1. [As(H₃SiO₄)₂(OH)](aq), trigonal pyramidal, singlet, ligand bound by 2 O, protonated at O ×6; ligand, in any protonation state: silicate: B3LYP-D4/C-PCM with no outer waters highest harmonic vibrational frequency 3814 cm-1